Simulation summary

compound, case, theory, remark, result
adsorbed Cu(C2H5) on Al-terminated θ-CuAl2(001), -, RPBE//rev-vdW-DF2, the same calculation in rev-vdW-DF2 missed its lab check, "formation energy (against Cu(s), CH4(g) and H2(g)) 1.70 eV"
O-precovered Ru(0001) (11.8 O per nm²) with adsorbed CH, 1.02 nm² cell, rev-vdW-DF2, this method missed its lab check on clean surfaces, formation energy (against CH4(g) and H2(g)) 1.16 eV; change in adsorption energy from the clean surface (positive if weaker) 0.73 eV
MoO(H2O)(NH)* on the Mo/N-terminated β-Mo2N(001) surface, -, rev-vdW-DF2, this method missed its lab check, "formation energy (against Mo(s), NH3(g), H2O(g) and H2(g)) -2.19 eV"
atomic C adsorbed on Ir(111) precovered with 7.8 CH per nm², 1.03 nm² cell, RPBE//rev-vdW-DF2, the same calculation in rev-vdW-DF2 missed its lab check on clean surfaces, formation energy (against CH4(g) and H2(g)) 2.67 eV; change in adsorption energy from the clean surface (positive if weaker) 0.93 eV